{"formula": "PtCoCuAl", "sg": "Pmmm", "case": "at 9 GPa", "xc": "GGA-PBE", "net moment [μB per atom]": 0.2}
{"formula": "ordered W0.5Mo0.5Te2", "case": "freestanding sheet, both in-plane lattice constants changed by +4%", "xc": "revPBE", "work function [eV]": 4.5}
{"formula": "6H-SiC", "sg": "P63mc", "case": "+2% biaxial strain in the (0001) plane, other dimensions held", "xc": "GGA-PBEsol", "mean distance to the nearest neighbour [Å]": 1.900, "shortest distance from C to its first shell of neighbours [Å]": 1.898, "longest distance from C to its first shell of neighbours [Å]": 1.918}
{"formula": "RhIrAl2", "sg": "P4/mmm, tetragonal", "case": "fixed RhCoAl2 cell", "xc": "LDA (VWN)", "density of states within about 0.2 eV of the Fermi level [states/eV per atom]": 0.243, "mean Fermi velocity [10⁵ m/s]": 4.733}
{"formula": "MgZn4O5", "sg": "R3m", "case": "+3% biaxial strain in the (0001) plane", "xc": "MACE-MPA-0+D3(BJ) (machine-learned potential)", "energy relative to the unstrained cell [meV/atom]": 16.15, "mean in-plane stress, positive in tension [GPa]": 6.899}
{"formula": "ordered CdS0.5Te0.5", "sg": "P3m1, trigonal", "case": "+1% strain along [11-20], no Poisson relaxation", "xc": "PET-OMAD-S+D3(BJ) (machine-learned potential)", "energy relative to the unstrained cell [meV/atom]": 0.636, "uniaxial stress, positive in tension [GPa]": 0.703}
{"formula": "MgZn3O4", "sg": "P3m1", "case": "-1.2% biaxial strain in the (0001) plane", "xc": "GGA-PBEsol", "energy relative to the unstrained cell [meV/atom]": 2.451, "mean in-plane stress, positive in tension [GPa]": -2.611}
{"formula": "ZrSnSe4", "case": "sheet", "xc": "DFT-LDA", "work function [eV]": 6.0}
{"formula": "Cs2PtAuO6", "sg": "Fm-3m, cubic", "xc": "r²SCAN", "density of states within about 0.2 eV of the Fermi level [states/eV per atom]": 1.226}
{"formula": "ordered Ba0.5Sr0.5RuO3", "sg": "Imm2, orthorhombic", "case": "(001) biaxial strain, ε = +1.6%", "xc": "GGA-PBE", "lattice constant a [Å]": 5.753, "lattice constant b [Å]": 8.125, "lattice constant c [Å]": 5.629, "density [g/cm³]": 6.602, "mean distance to the nearest neighbour [Å]": 2.141, "shortest distance from Ru to its first shell of neighbours [Å]": 2.019}
{"formula": "Ge3Sb2S3Te3", "sg": "Cm", "case": "+1.5% biaxial strain in the (100) plane", "xc": "r²SCAN", "lattice constant a [Å]": 12.96, "lattice constant b [Å]": 5.977, "lattice constant c [Å]": 9.035, "density [g/cm³]": 4.890, "mean distance to the nearest neighbour [Å]": 2.550, "shortest distance from Te to its first shell of neighbours [Å]": 2.717}
{"formula": "NaLiNbS2", "sg": "P3m1, trigonal", "xc": "PBE+D3(BJ)", "volume [Å³ per atom]": 19}